Calculated properties

formula & space group & system & theory & remark & substitution energy [eV] \\
\hline
Mg3Nb6O11 & P-3m1 & B_O defect (next to 1 Mg and 3 Nb), 1/22 substitution & r2SCAN+D3(BJ)-ATM & doubtful: it includes the strain energy of another functional's geometry & 7.34 \\
ScPdSi & Pnma & Ge_Si defect, 1/8 substitution & GGA-PBEsol & - & 0.17 \\